Calculated properties

## gas-phase reaction SiHF3 → SiF2 + HF
transition-state theory on PBE0-D3(BJ) with Lindemann falloff results
remark: the same calculation in ωB97M-V missed its lab check on main-group rates
log10 of the pressure-dependent rate constant in s⁻¹ at 300 °C and 100 Pa of N2: -17.9